non-crystalline In–Ga–Zn oxide with [In]:[Ga]:[Zn] = 1:4:1, O atom (bonded to 3 Ga; 3.89 Å from the defect) at interstitial H (charge +1; as a hydroxyl; nearest metals Ga at 2.4 Å, Ga at 2.4 Å, Ga at 2.8 Å, Zn at 2.9 Å and Ga at 3.0 Å) by r²SCAN (remark: not checked against measurements; a learned potential made the glass; without the cell's charged background, about 0.2 eV higher per unit of positive charge; with the core hole its sign may differ) => O 1s XPS binding energy shift (initial-state approximation) referenced to the mean of all O sites in the defect-free film 0.53 eV, O 1s binding energy shift in the initial-state approximation, relative to the same atom without the defect -0.05 eV
non-crystalline In–Ga–Zn oxide with [In]:[Ga]:[Zn] = 3:2:1, O atom (bonded to 3 In and 1 Ga; 2.95 Å from the defect) at an O vacancy holding two H (charge 0; as two H on metals; the missing O was bonded to 2 In and 1 Ga; nearest metals Ga at 2.0 Å, In at 2.0 Å, In at 2.2 Å, Ga at 3.2 Å and Ga at 3.4 Å) by r²SCAN (remark: not checked against measurements; a learned potential made the glass; with the core hole its sign may differ) => O 1s XPS binding energy shift (initial-state approximation) referenced to the mean of all O sites in the defect-free film 0.24 eV, O 1s binding energy shift in the initial-state approximation, relative to the same atom without the defect 0.22 eV
a-InGaO (In:Ga = 1:2), O atom (bonded to 3 Ga; 2.79 Å from the defect) at an O vacancy holding one H (charge -1; as H on metal; the missing O was bonded to 1 In and 3 Ga; nearest metals Ga at 1.7 Å, Ga at 1.9 Å, Ga at 2.2 Å, In at 2.5 Å and Ga at 3.4 Å) by r²SCAN (remark: not checked against measurements; a learned potential made the glass; it may ionize in a larger cell; metals trap two of the electrons, and in HSE06 such forms are almost never as stable as charge +1; without the cell's charged background, about 0.2 eV higher per unit of positive charge; with the core hole its sign may differ) => O 1s XPS binding energy shift (initial-state approximation) referenced to the mean of all O sites in the defect-free film -0.33 eV, O 1s binding energy shift in the initial-state approximation, relative to the same atom without the defect 0.04 eV
amorphous Ga-Zn oxide (Ga:Zn = 5:1), O atom (bonded to 3 Ga; to 2 Ga and 1 Zn without the defect; 3.83 Å from the defect) at an O vacancy holding one H (charge -1; as H on metal; the missing O was bonded to 2 Ga and 1 Zn; nearest metals Ga at 1.4 Å, Ga at 1.8 Å, Zn at 2.8 Å, Ga at 3.2 Å and Ga at 3.3 Å) by r²SCAN (remark: not checked against measurements; a learned potential made the glass; metals trap two of the electrons; without the cell's charged background, about 0.2 eV higher per unit of positive charge; with the core hole its sign may differ) => O 1s XPS binding energy shift (initial-state approximation) referenced to the mean of all O sites in the defect-free film -0.53 eV, O 1s binding energy shift in the initial-state approximation, relative to the same atom without the defect -0.54 eV
non-crystalline In–Ga–Zn oxide with [In]:[Ga]:[Zn] = 2:1:2, O atom (bonded to 3 In and 1 Ga; 3.60 Å from the defect) at interstitial H (charge -1; as a hydroxyl; nearest metals Zn at 2.6 Å, In at 2.6 Å, In at 2.9 Å, In at 2.9 Å and In at 3.0 Å) by r²SCAN (remark: not checked against measurements; a learned potential made the glass; it may ionize in a larger cell; metals trap two of the electrons, and in HSE06 such forms are almost never as stable as charge +1; without the cell's charged background, about 0.2 eV higher per unit of positive charge; with the core hole its sign may differ) => O 1s XPS binding energy shift (initial-state approximation) referenced to the mean of all O sites in the defect-free film -0.19 eV, O 1s binding energy shift in the initial-state approximation, relative to the same atom without the defect -0.17 eV
a-InGaO (In:Ga = 3:1), O atom (bonded to 3 In and 1 Ga; 2.70 Å from the defect) at an O vacancy holding one H (charge -1; as H on metal; the missing O was bonded to 3 In and 1 Ga; nearest metals Ga at 1.7 Å, In at 1.9 Å, In at 2.4 Å, In at 2.5 Å and In at 3.6 Å) by r²SCAN (remark: not checked against measurements; a learned potential made the glass; it may ionize in a larger cell; metals trap two of the electrons, and in HSE06 such forms are almost never as stable as charge +1; without the cell's charged background, about 0.2 eV higher per unit of positive charge; with the core hole its sign may differ) => O 1s XPS binding energy shift (initial-state approximation) referenced to the mean of all O sites in the defect-free film 0.17 eV, O 1s binding energy shift in the initial-state approximation, relative to the same atom without the defect -0.03 eV
amorphous In-Zn oxide (In:Zn = 1:2), O atom (bonded to 3 In and 1 Zn; 3.14 Å from the defect) at interstitial H (charge -1; as H on metal; nearest metals Zn at 1.6 Å, Zn at 1.8 Å, Zn at 2.5 Å, In at 2.9 Å and Zn at 3.3 Å) by r²SCAN (remark: not checked against measurements; a learned potential made the glass; usually not the lowest form at this charge; without the cell's charged background, about 0.2 eV higher per unit of positive charge; with the core hole its sign may differ) => O 1s XPS binding energy shift (initial-state approximation) referenced to the mean of all O sites in the defect-free film 0.04 eV, O 1s binding energy shift in the initial-state approximation, relative to the same atom without the defect 0.08 eV
non-crystalline In–Ga–Zn oxide with [In]:[Ga]:[Zn] = 10:1:1, O atom (bonded to 3 In; 3.93 Å from the defect) at interstitial H (charge +1; as a hydroxyl; nearest metals In at 2.5 Å, In at 2.6 Å, In at 2.6 Å, In at 2.7 Å and In at 3.2 Å) by r²SCAN (remark: not checked against measurements; a learned potential made the glass; without the cell's charged background, about 0.2 eV higher per unit of positive charge; with the core hole its sign may differ) => O 1s XPS binding energy shift (initial-state approximation) referenced to the mean of all O sites in the defect-free film 0.25 eV, O 1s binding energy shift in the initial-state approximation, relative to the same atom without the defect 0.19 eV
a-InGaO (In:Ga = 2:1), O atom (neighbours Ga at 1.85 Å (which has 4 O), In at 2.19 Å (5 O), In at 2.20 Å (6 O), In at 2.39 Å (6 O); 2.52 Å from the defect) at an O vacancy (charge +2; the missing O was bonded to 3 In; nearest metals In at 1.8 Å, In at 2.1 Å, In at 2.5 Å, In at 3.3 Å and Ga at 3.3 Å) by r²SCAN (remark: not checked against measurements; a learned potential made the glass; includes a lasting rearrangement of the glass; without the cell's charged background, about 0.2 eV higher per unit of positive charge; with the core hole its sign may differ) => O 1s XPS binding energy shift (initial-state approximation) referenced to the mean of all O sites in the defect-free film 0.55 eV, O 1s binding energy shift in the initial-state approximation, relative to the same atom without the defect 0.67 eV
a-GaZnO (Ga:Zn = 1:1), O atom (bonded to 1 Ga and 2 Zn; 3.67 Å from the defect) at an O vacancy (charge 0; the missing O was bonded to 4 Zn; nearest metals Zn at 1.8 Å, Zn at 1.8 Å, Zn at 1.9 Å, Zn at 3.0 Å and Ga at 3.3 Å) by r²SCAN (remark: not checked against measurements; a learned potential made the glass; with the core hole its sign may differ) => O 1s XPS binding energy shift (initial-state approximation) referenced to the mean of all O sites in the defect-free film -0.39 eV, O 1s binding energy shift in the initial-state approximation, relative to the same atom without the defect 0.09 eV
a-InGaO (In:Ga = 1:5), O atom (bonded to 3 Ga; 3.07 Å from the defect) at interstitial H (charge -1; as a hydroxyl; nearest metals Ga at 2.4 Å, Ga at 2.6 Å, Ga at 2.7 Å, Ga at 2.7 Å and Ga at 2.8 Å) by r²SCAN (remark: not checked against measurements; a learned potential made the glass; metals trap two of the electrons, and in HSE06 such forms are almost never as stable as charge +1; without the cell's charged background, about 0.2 eV higher per unit of positive charge; with the core hole its sign may differ) => O 1s XPS binding energy shift (initial-state approximation) referenced to the mean of all O sites in the defect-free film 0.07 eV, O 1s binding energy shift in the initial-state approximation, relative to the same atom without the defect -0.12 eV
amorphous InGaZnO4 (cooled at 3 K/ps), O atom (bonded to 1 In, 1 Ga and 2 Zn; 3.85 Å from the defect) at interstitial H (charge +1; as a hydroxyl; nearest metals Ga at 2.4 Å, Zn at 2.5 Å, In at 2.9 Å, Zn at 3.0 Å and Ga at 3.3 Å) by r²SCAN (remark: not checked against measurements; a learned potential made the glass; without the cell's charged background, about 0.2 eV higher per unit of positive charge; with the core hole its sign may differ) => O 1s XPS binding energy shift (initial-state approximation) referenced to the mean of all O sites in the defect-free film 0.11 eV, O 1s binding energy shift in the initial-state approximation, relative to the same atom without the defect 0.25 eV
a-GaZnO (Ga:Zn = 1:5), O atom (bonded to 4 Zn; 2.91 Å from the defect) at an O vacancy holding one H (charge -1; as H on metal; the missing O was bonded to 5 Zn; nearest metals Zn at 2.0 Å, Zn at 2.0 Å, Zn at 2.2 Å, Zn at 2.4 Å and Zn at 2.5 Å) by r²SCAN (remark: not checked against measurements; a learned potential made the glass; it may ionize in a larger cell; metals trap two of the electrons, and in HSE06 such forms are almost never as stable as charge +1; without the cell's charged background, about 0.2 eV higher per unit of positive charge; with the core hole its sign may differ) => O 1s XPS binding energy shift (initial-state approximation) referenced to the mean of all O sites in the defect-free film -0.27 eV, O 1s binding energy shift in the initial-state approximation, relative to the same atom without the defect -0.24 eV